Formula  Space group  Case  Theory  Remark  Result
bare silicon (001) wafer surface, 2×1 reconstructed  -  reaction H2O(g) → OH* + H* (dissociative adsorption) at neighbouring atoms of two dimers in one row (bare Ge and bare Ge), A = 2.36 nm² per surface cell  rev-vdW-DF2//r2SCAN+rVV10  r2SCAN+rVV10 missed its lab check on barriers; a state with two lone dangling bonds may have a lower, spin-polarized form; the adsorbed state is at another site  activation energy from the adsorbed state 1.02 eV
a 6-atom Au cluster on bare TiC(100)  -  lowest form found, unreacted with the surface  GGA-PBEsol  the same calculation in r2SCAN+rVV10 missed its lab check  E<sub>b</sub>/n relative to isolated adatoms (positive = attractive) 0.78 eV; single-atom removal energy, referenced to an isolated adatom on the surface 1.03 eV; energy per atom above the bulk-metal reference 0.51 eV; E<sub>b</sub>/n relative to isolated gas-phase atoms (positive = bound) 3.22 eV; energy required to break up into separate 4- and 2-atom clusters on the surface 1.33 eV; energy required to break up into separate 3- and 3-atom clusters on the surface 0.81 eV
the gas-phase dissociative ionization e⁻ + AlMe2(OSiMe3) → AlMe(OSiMe3) + CH3⁺ + 2 e⁻  -  -  ωB97M-V//ωB97X-D3(BJ)  not checked against measurements  0 K thermochemical limit for the reaction 13.37 eV
clean TiN(100) surface  -  C atom (bonded to 3 H and C) of intact adsorbed Pt(MeCp)Me3, areal coverage of 0.86 per square nanometer  r2SCAN ΔSCF on r2SCAN+rVV10 geometries  not checked against measurements; partly dissociated, with a bond stretched by over 18%  core-level C 1s binding-energy shift (relative to C bonded to 3 H and C in gaseous Pt(MeCp)Me3, after adding the adsorbate-free surface's work function) -2.30 eV; initial-state part of the C 1s shift (relative to C bonded to 3 H and C in gaseous Pt(MeCp)Me3, after adding the adsorbate-free surface's work function) -0.34 eV; final-state (screening) part of the C 1s shift (relative to C bonded to 3 H and C in gaseous Pt(MeCp)Me3, after adding the adsorbate-free surface's work function) -1.96 eV
Cu_4 on clean ZrN(100)  -  minimum-energy configuration found, non-reacted with the surface  r2SCAN+rVV10  this method missed its lab check; the flat form isn't level  E<sub>b</sub>/n relative to isolated adatoms (positive = attractive) 0.66 eV; single-atom removal energy, referenced to an isolated adatom on the surface 1.19 eV; energy per atom above the bulk-metal reference 1.00 eV; E<sub>b</sub>/n relative to isolated gas-phase atoms (positive = bound) 3.14 eV; energy required to break up into separate 2- and 2-atom clusters on the surface 1.16 eV
amorphous InGaZnO4 of low density (4.75 g/cm³)  -  In atom (bonded to 5 O at 2.06 to 2.32 Å), defect-free, quenched sample 3  r²SCAN  such values missed their lab check, which had only other elements; a learned potential made the glass; the sign means little, as η is near 1  ¹¹⁵In quadrupole coupling C_Q (eQV_zz/h) 195 MHz; electric field gradient asymmetry parameter 0.93
bare (100)-oriented silicon surface with asymmetric dimers in a primitive (2×2) pattern  -  C atom (bonded to 2 H and O, and to Si of the surface) of intact adsorbed HCHO, areal coverage of 0.85 per square nanometer  PBEsol ΔSCF on r2SCAN+rVV10 geometries  not checked against measurements  chemical shift of the carbon 1s binding energy relative to carbon bound to 2 H and O in HCHO vapour -4.41 eV
reaction Al(CH3)3* → Al(CH3)2* + CH3* on Al-terminated θ-CuAl2(001) precovered with 1.6 hfac per nm²  -  1.83 nm² cell, hfac: hexafluoroacetylacetonate  harmonic transition-state theory on rev-vdW-DF2  this method missed its lab check on clean surfaces' barriers; the surface itself rearranges; the barrier may be far too high, as the path may not begin at the reactant's lowest pose; the layer rearranges into a higher form than its reference, and a lower one may exist; may be too fast, as any rise to the separated fragments isn't counted  base-10 logarithm of the forward reaction rate constant in s⁻¹ at 200 °C 7.8; base-10 logarithm of the forward reaction rate constant in s⁻¹ at 300 °C 8.4; base-10 logarithm of the forward reaction rate constant in s⁻¹ at 400 °C 8.8
the aqueous cleavage of the In-O bond of In(OH)2(H2O)-OIn(OH)2(H2O) (a cluster model of In2O3) by HF2⁻  -  3 further explicit waters, etchant at 1 mol/L, a path on which the metal first binds the new group  ωB97M-V/C-PCM//B3LYP-D4  this method missed its lab check; includes the metal's uptake of water; the metal may hold too few waters; forms with a further bridge, which can be much lower, were left out  complexation free energy at 25 °C (reactant complex minus separated reactants) -32.7 kJ mol⁻¹; Gibbs free energy of the first transition state (In-F bond formation) relative to the separated reactants at 25 °C -31.1 kJ mol⁻¹; relative free energy ΔG of IM1 at 25 °C (bond still intact, new ligand other than water at the metal centre, separated reactants taken as zero) -86.9 kJ mol⁻¹; Gibbs free energy of TS2 (In–F bond formation) relative to the separated reactants at 25 °C -67.2 kJ mol⁻¹; G(INT2) − G(separated reactants) at 25 °C (bond intact, new non-aqua ligand on the metal) -120.9 kJ mol⁻¹; ΔG‡ for In-O bond cleavage via TS3 measured from the separated reactants at 25 °C -82.0 kJ mol⁻¹
SiI<sub>2</sub>N(C(CH<sub>3</sub>)(NCH(CH<sub>3</sub>)<sub>2</sub>))(CH(CH<sub>3</sub>)<sub>2</sub>)* decomposition to SiI<sub>2</sub>* and iPr-amd* on CoSi(100) with Co/Si termination  -  iPr-amd: N,N'-diisopropylacetamidinate  harmonic transition-state theory on RPBE//rev-vdW-DF2  the barrier may be too low, as DFT didn't follow the whole path  base-10 logarithm of the forward reaction rate constant in s⁻¹ at 200 °C 10.4; base-10 logarithm of the forward reaction rate constant in s⁻¹ at 300 °C 10.9; base-10 logarithm of the forward reaction rate constant in s⁻¹ at 400 °C 11.2; log10(k<sub>rev</sub>/s⁻¹) at 300 °C, per site at unit coverages -2.8
substitutional Ti at the Hf site in an amorphous HfO<sub>2</sub> stack between TiN(001) electrodes with 5.2 extra O/nm²  -  site in the amorphous HfO<sub>2</sub> film with 7 O bonds, 9.6 Å from the electrode's outermost plane at interface 2, 8.6×10¹³ cm⁻²  r²SCAN  one site in one model; not checked against measurements  formation energy at the electrode's Fermi level (against hcp Ti and hcp Hf) 1.62 eV
Co substituting for W adjacent to V_Se in free-standing monolayer 2H-WSe<sub>2</sub>  -  -  r2SCAN+rVV10  not checked against measurements  formation energy when neutral (from hcp Co, bcc W and solid Se) 4.56 eV
the gas-phase dissociation ReO(OH)⁻ → ReO⁻ + OH  -  -  ωB97M-V//ωB97X-D3(BJ)  not checked against measurements  ΔE<sub>diss</sub>(0 K) 5.11 eV
O-site F dopant in a-In<sub>2</sub>O<sub>3</sub>  -  total charge +1, fluoride configuration, first shell of F: 3 In at 2.17, 2.26 and 2.28 Å  r²SCAN  a learned potential made the glass  harmonic frequency of the defect's highest localized mode with the host clamped 392 cm⁻¹; Bader effective charge of that F -0.80 e
α-AlF3  R-3c  Fe on Al's site  r2SCAN with HSE06 band edges  this method missed its lab check on levels  no-phonon line energy for hole trapping by the defect in charge state -1 6.83 eV; Franck–Condon shift for hole capture at charge -1 1.53 eV; mean energy of the phonons coupled to hole capture by a centre of charge -1 77 meV; HR factor S, lower limit (h⁺ capture, charge state -1) 19.8; classical nonradiative hole-trapping barrier (defect charge -1 before capture) 4.61 eV; PL FWHM (300 K, hole capture, initial charge -1) 0.85 eV
initially clean Ge(100)-p(2×2) with buckled dimers after adsorption of 0.8 HBr molecules per nm²  -  reaction HBr(g) → HBr(surface, split or whole), surface area of 1.28 nm² per cell  rev-vdW-DF2//r2SCAN+rVV10  r2SCAN+rVV10 missed its lab check on metals  cumulative average reaction energy up to this coverage, starting from zero -1.77 eV